DFT results

Q: What does r2SCAN meta-GGA give for stannite Cu₂HgSiTe₄ (I4̄2m, no. 121) (ε_[100] = -2%, uniaxial)?
A: The theoretical energy band gap is 0.27 eV.